Computed values

Formula	Case	Method	Remark	Initial-state As 3d BE shift vs. the perfect crystal (avg. of 4 atoms, 2.2 Å from defect center) [eV]
GaAs	vacant gallium site, q = -3	r2SCAN meta-GGA	such values missed their lab check; one k-point can split like atoms by about 0.3 eV	-1.31